- ZnRuMnV [F-43m, #216], Ni substituting for Ru, 1 of 8 replaced: r²SCAN (remark: doubtful) density of states within about 0.4 eV of the Fermi energy 0.635 states/eV per atom, spin polarisation near the Fermi level -34.06 %, net μ_spin per cell 15.99 μ_B, largest on-site spin moment 3.415 μ_B
- Nb2CN [Imm2, #44]: WC density of states within about 0.4 eV of the Fermi energy 0.509 states/eV per atom
- LaAuAl [Imm2], neutral La-on-Au antisite, 24-atom cell: HISS density of states within about 0.4 eV of the Fermi energy 0.535 states/eV per atom
- Rh2CrSe4 [P-1, #2], neutral vacant Rh site, 28-atom host supercell: r2SCAN+rVV10 density of states within about 0.4 eV of the Fermi energy 0.275 states/eV per atom, spin polarisation near the Fermi level 0.36 %, net μ_spin per cell 0.340 μ_B, largest on-site spin moment 3.162 μ_B
- AlB3N3As [Pm], neutral N vacancy (site 2 of 3), 32-atom cell: PBEsol density of states within about 0.4 eV of the Fermi energy 0.098 states/eV per atom
- CaLa2SnO [P4/mmm], neutral O vacancy, 30-atom cell: SG4 density of states within about 0.4 eV of the Fermi energy 0.802 states/eV per atom
- ZnCo3C [R-3m, #166], Ga substituting for Zn, 1 of 7 replaced: BEEF-vdW density of states within about 0.4 eV of the Fermi energy 0.899 states/eV per atom, spin polarisation near the Fermi level -26.41 %, net μ_spin per cell 6.787 μ_B, largest on-site spin moment 0.402 μ_B
- Pd3Ir [I4/mmm, #139], neutral vacant Pd site (site 1 of 2), 32-atom host supercell: PBEsol density of states within about 0.4 eV of the Fermi energy 1.471 states/eV per atom
- Hf2Pd9Sn [P4/mmm], neutral Pd-on-Hf antisite, 24-atom cell: PBEsol density of states within about 0.4 eV of the Fermi energy 0.586 states/eV per atom
- AlPt3Y2Si4 [P-4m2, #115]: optB88-vdW density of states within about 0.4 eV of the Fermi energy 0.291 states/eV per atom
- Ta2Ti2Ge3Si5 [C2, #5], neutral vacant Si site (next to 1 Ge, 4 Si, 3 Ta and 2 Ti), 24-atom host supercell: r²SCAN density of states within about 0.4 eV of the Fermi energy 0.384 states/eV per atom
- AlB2-type NbB2 [P6/mmm, #191], Cu substituting for Nb, 1 of 8 replaced: r²SCAN density of states within about 0.4 eV of the Fermi energy 0.279 states/eV per atom